{"compound": "Zr₃CuZn₂ intermetallic", "space_group": "P4/mmm, No. 123", "method": "r²SCAN", "abs. cross section per particle volume (small sphere in water, 400–700 nm) [μm²/μm³]": 15, "abs. cross section per particle volume (small sphere in water, 700–1350 nm) [μm²/μm³]": 5.0}
{"compound": "LaCoSn₂Bi intermetallic", "space_group": "P4/mmm, No. 123", "method": "r²SCAN+rVV10", "abs. cross section per particle volume (small sphere in water, 400–700 nm) [μm²/μm³]": 12, "abs. cross section per particle volume (small sphere in water, 700–1350 nm) [μm²/μm³]": 3.9}